r²SCAN on r²SCAN+rVV10 geometries run on clean Co(0001), In atom (in C2H6In; bonded to 2 C, and to 2 Co of the surface) of the adsorbed product of the step InMe3 → InMe2* + Me*, at a coverage of 1.19/nm² (remark: the product may have lower forms) finished: Bader charge of In (ground state) = 0.87 e, Bader charge of In (with the core hole, counting its charge) = 0.90 e, adsorbate's gain of Bader electrons with the core hole (which overstates the charge transfer) = 0.94
RPBE on r²SCAN geometries run on (100)-oriented Si (2×1 reconstruction, starting termination of one H per dimer atom, subsequent HCl uptake of 1.7 nm⁻²), recoil ejection of H from the surface, outward normal impulse on the hydrogen atom, bound to 1 surface silicon atom and recessed 0.56 Å from the highest atom, 1.18 nm² simulation cell at 0 K (remark: the same calculation in r2SCAN missed its lab check on differences between elements' cohesive energies) finished: frozen-atom removal energy (to take neutral H far away with every atom frozen) = 3.34 eV
DD-RSH-CAM run on Ga3AlP4 (P-43m), gallium-site rhenium (Re(Ga)), alloy with an ordered atomic arrangement finished: distance from the Re atom to its nearest neighbour, P (charge -1) = 2.29 Å, displacement of the Re atom from the lattice site (charge -1) = 0.10 Å
r²SCAN+rVV10 on rescaled rev-vdW-DF2 geometries run on substitutional Mo at a top-layer Al site of the Al/Ru-terminated RuAl(110) surface (remark: the same calculation in rev-vdW-DF2 missed its lab check on pure metals; the slab may have a lower magnetic state) finished: substitution energy (Mo taken from solid Mo, Al returned to solid Al) = 1.13 eV, segregation energy (from the like site 4.2 Å deep, negative if this site is favored) = 0.57 eV
r²SCAN+rVV10 run on low-cristobalite SiO2(101) (single-silanol coverage: 4.9 nm⁻²), loss peak (mostly the O-H stretch of OH bonded to In) in the infrared difference spectrum (after less before, reacting groups only, field normal to the surface, 20 cm-1 line width) of the step In-O-H* + HfCl4 → In-O-HfCl3* + HCl (earlier: InMe3 binds at O-H and loses Me as CH4, then H2O replaces the grafted group's Me with OH, releasing CH4 (twice)), computational cell 1.6 nm² in area (remark: not checked against measurements; the product may have lower forms) finished: infrared intensity lost (per cell, as that of one line of the same height) = 11 km/mol
HSE06 on r²SCAN geometries run on amorphous oxide of Ga and Zn in the atomic ratio 5:1, O atom (bonded to 3 Ga at 1.82 to 1.99 Å), undefected host, quenched structure no. 6 (remark: such values missed their lab check; a learned potential made the glass; the sign means little, as η is near 1) finished: quadrupole coupling C_Q of ¹⁷O = 4.39 MHz
PBEsol at r²SCAN's lattice run on monoclinic ZrO2, silicon–oxygen defect pair (Si(Zr)–O(i)), charge -2, at a 3-fold site of O, C1 symmetry, local vibrational mode: the 3rd highest of 3 (remark: its lab check passed, but had no case like this; may lie within the host's longitudinal optical band) finished: harmonic wavenumber (72-site cell, one k-point) = 825 cm-1
rev-vdW-DF2 run on atomically adsorbed hydrogen on Br-covered Al3Ta(110) (Al-terminated, initial Br coverage 7.2 per nm²), slab area 1.4 × 10⁻¹⁴ cm² per cell (remark: the surface itself rearranges; the layer has a lower arrangement that the search missed; may include a further rebuilding of the surface) finished: shortest bond from adsorbate H to surface Ta = 1.84 Å, shortest bond from adsorbate H to surface Al = 2.00 Å
r2SCAN meta-GGA run on amorphous phase of In-Ga-Zn-O with 4:1:1 cation stoichiometry, O atom (bonded to 3 In; 2.78 Å from the defect) at an O vacancy holding one H (charge +1; as H on metal; the missing O was bonded to 3 In; nearest metals In at 2.1 Å, In at 2.2 Å, In at 2.9 Å, In at 3.7 Å and In at 3.7 Å) (remark: such values missed their lab check; a learned potential made the glass) finished: quadrupole coupling C_Q of ¹⁷O = 4.65 MHz, field-gradient asymmetry η = 0.72
r²SCAN ΔSCF run on CuAu-I ordered InGaAs2 (P-4m2), arsenic-site tellurium (Te(As)), In and Ga in alternate (001) planes (the real alloy is mostly random), charge +1, atom: In with 3 As at 2.60 to 2.61 Å and 1 Te at 2.85 Å, 2.9 Å from the defect (remark: such values missed their lab check, which had only other elements; one k-point can split like atoms by about 0.3 eV) finished: core-level In 3d binding-energy shift (relative to the perfect crystal) = 0.43 eV, initial-state part of the In 3d shift (relative to the perfect crystal) = 0.43 eV, final-state (screening) part of the In 3d shift (relative to the perfect crystal) = 0.00 eV
RPBE run on F diffusion in fcc Rh along the Σ3 (111) symmetric tilt grain boundary with tilt axis [1-10] (remark: the same calculation in r2SCAN missed its lab check) finished: segregation energy from its most stable site in bulk Rh (negative if bound) = -0.15 eV
LDA on rescaled PBEsol geometries run on Ni (Fm-3m), (11 -1 1) surface, unreconstructed, vicinal to (100) (remark: not checked against measurements) finished: work function = 5.2 eV
r2SCAN meta-GGA run on amorphous In-Zn oxide (In:Zn = 1:3), O atom (bonded to 2 In and 2 Zn; 2.62 Å from the defect) at an O vacancy with one H 3.0 Å away (charge -1; as H on metal; the missing O was bonded to 1 In and 3 Zn; the metals nearest to the vacant site are Zn at 1.4 Å, Zn at 1.5 Å, In at 2.1 Å, Zn at 2.5 Å and Zn at 3.2 Å) (remark: such values missed their lab check; a learned potential made the glass; it may ionize in a larger cell; metals trap two of the electrons, and in HSE06 such forms are almost never as stable as charge +1) finished: quadrupole coupling C_Q of ¹⁷O = 3.82 MHz, field-gradient asymmetry η = 0.56
r2SCAN meta-GGA run on amorphous Ga-Zn oxide (Ga:Zn = 1:1), Ga atom (with a share of the trapped electrons; neighbours O at 1.81, 1.86 and 1.88 Å; nearest metal Zn at 2.60 Å; 1.24 Å from the defect) at an O vacancy (charge 0; the missing O was bonded to 2 Ga and 1 Zn; nearest metals Ga at 1.2 Å, Ga at 1.6 Å, Zn at 2.1 Å, Zn at 2.8 Å and Ga at 3.2 Å) (remark: not checked against measurements; a learned potential made the glass; with the core hole its sign may differ) finished: initial-state Ga 1s binding-energy shift (relative to its element's mean in the defect-free film) = 0.08 eV, initial-state Ga 1s binding-energy shift (relative to the same atom without the defect) = 0.25 eV
ωB97M-V without VV10//ωB97X-D3(BJ) run on gaseous Ni(dmae)2, name: bis(2-dimethylaminoethoxo)nickel (remark: not checked against measurements) finished: mean static electronic polarizability = 21.9 Å³
TASK on r²SCAN geometries run on Hf-doped InGaZnO4 (R3m, 4% of Zn sites, 4.9×10²⁰ cm⁻³), Ga/Zn layer-ordered crystal, periodic neutral dopants, pristine r2SCAN cell, no SOC (remark: the same calculation in HSE06 missed its lab check) finished: rise of the absorption edge (undoped host with as many electrons in rigid bands) = 1.058 eV, optical effective mass (undoped host with as many electrons in rigid bands) = 0.424 m_e, unscreened plasma energy (undoped host with as many electrons in rigid bands) = 1.79 eV